Calculated properties

r2SCAN+rVV10 predicts that a single Mo adatom on C-covered Cu(100) (θ_C = 0.25 ML) (remark: this method missed its lab check on metal adatoms; the added element's arrangement is assumed; one such structure, met by chance) has an adsorption energy referenced to the free atom, for the incorporated or reconstructed state of -4.413 eV.